{"formula": "rhombohedral BiSbS3", "sg": "R3m", "case": "atomically thin sheet, 3 ML", "xc": "PET-OMat-S+D3(BJ) (machine-learned potential)", "cleaving energy [J/m²]": 0.32}
{"formula": "orthorhombic antimony trisulfide", "case": "atomically thin sheet, 1-layer slab", "xc": "PBE+D3(BJ)", "cleaving energy [J/m²]": 0.58}
{"formula": "monoclinic Bi3SbTe6", "sg": "Pm", "case": "atomically thin sheet, 1-layer slab", "xc": "r2SCAN+D3(BJ)", "cleaving energy [J/m²]": 0.32}
{"formula": "WPBr", "sg": "R3m", "case": "sheet, 1 layer", "xc": "PBE+D3(BJ)", "cleaving energy [J/m²]": 1.01}
{"formula": "orthorhombic LaYO2I2", "sg": "Imma", "case": "atomically thin sheet, 1-layer slab", "xc": "r2SCAN+D3(BJ)", "cleaving energy [J/m²]": 0.26}
{"formula": "rhombohedral carbon", "sg": "R-3m", "case": "atomically thin sheet, 1-layer slab", "xc": "LDA", "cleaving energy [J/m²]": 0.11}
{"formula": "skippenite (Bi2Se2Te)", "sg": "R-3m", "case": "atomically thin sheet, 1-layer slab", "xc": "PBE+D3(BJ)", "cleaving energy [J/m²]": 0.42}
{"formula": "alpha-GeSe", "sg": "Pnma", "case": "sheet, 3 layers", "xc": "rev-vdW-DF2", "remark": "doubtful", "cleaving energy [J/m²]": 0.46}
{"formula": "monoclinic In3Se2S", "sg": "Cm", "case": "atomically thin sheet, 1-layer slab", "xc": "PBE+D3(BJ)", "cleaving energy [J/m²]": 0.30}
{"formula": "trigonal H2ZnO2", "sg": "P-3m1", "case": "atomically thin sheet, 4 ML", "xc": "PBE+D3(BJ)", "cleaving energy [J/m²]": 0.60}
{"formula": "3R-MoSe2", "sg": "R3m", "case": "sheet, 1 layer", "xc": "PBE+D3(BJ)", "cleaving energy [J/m²]": 0.56}
{"formula": "monoclinic HfZrSn2S8", "sg": "Pm", "case": "atomically thin sheet, 2 ML", "xc": "rev-vdW-DF2", "cleaving energy [J/m²]": 0.31}
{"formula": "SnO", "sg": "Pmn21", "case": "sheet, 1 layer", "xc": "PET-MAD-S 1.6+D3(BJ) (machine-learned potential)", "cleaving energy [J/m²]": 0.31}
{"formula": "monoclinic BiSbTe3", "sg": "Cm", "case": "atomically thin sheet, 2 ML", "xc": "PBE+D3(BJ)", "cleaving energy [J/m²]": 0.45}
{"formula": "WSTe", "sg": "R3m", "case": "sheet, 2 layers", "xc": "PBE+D3(BJ)", "cleaving energy [J/m²]": 0.79}
{"formula": "hexagonal boron nitride", "sg": "P-6m2", "case": "atomically thin sheet, 3 ML", "xc": "rVV10", "cleaving energy [J/m²]": 0.48}